First-principles data

Task: estimate the GGA-PBEsol result for the band of the Si-O stretch of OH bonded to Si (the 2nd highest in wavenumber of 3 such; one mode per cell) at the reacting site after the step (O)2Hf(NEtMe)2* + H2O → (O)2Hf(NEtMe)(OH)* + HNEtMe (earlier: Hf(NEtMe)4 binds at O-H and loses NEtMe as HNEtMe, then the grafted group loses NEtMe as HNEtMe to another O-H) on amorphous SiO₂ with 4.1 OH/nm² (cell covering 1.5 square nanometres) (remark: not checked against measurements; one small patch, and a learned potential made the glass; the product may have lower forms; rough, from few k-points).
Answer: total in-plane IR intensity per cell (both components added) 180 km/mol